Simulation summary

Within transition-state theory on optB88-vdW//r2SCAN+rVV10, the reaction [C5H7O2]* + Ti(NMe2)4 → NMe2* + [C5H7O2]Ti(NMe2)3 (Ti(NMe2)4 = tetrakis(dimethylamido)titanium) at a full inhibitor layer of acetylacetone (enol) (bound by Hacac + NH2* → C5H7O2* + NH3; 3.4 per nm²), less one molecule per cell, on a-Si3N4 with 4.3 NH2/nm² and 4.3 NH/nm² (supercell area 1.16 nm², p_gas = 10 Pa) (remark: not checked against measurements; from a constrained structure, not a true saddle; its edge-sharing tetrahedra may be unusually reactive; one patch of a glass that a learned potential made; the final products' energy is unknown; the slab has a lower form; with estimated vibrations) is found to have a log10 of the net rate per site in s⁻¹ at 150 °C, ignoring competing reactions of -40.0, a log10 of the net rate per site in s⁻¹ at 250 °C, ignoring competing reactions of -33.2 and a log10 of the net rate per site in s⁻¹ at 350 °C, ignoring competing reactions of -28.5.